DFT results

Ca4Ag3AuAs4 in Imm2 was studied in SevenNet-l3i5 (machine-learned potential), where its mean atomic volume equals 23 A^3/atom.
SrPtP2 in P2/m was studied in OFR2, where its mean atomic volume equals 21 A^3/atom.
Within PET-OMAD-S (machine-learned potential), YPd2Ga in Fm-3m is found to have a mean atomic volume of 17 A^3/atom.
BaCuO<sub>2</sub> (barium cuprate) in No. 63 was studied in MACE-MPA-0 (machine-learned potential), where its mean atomic volume equals 17 A^3/atom.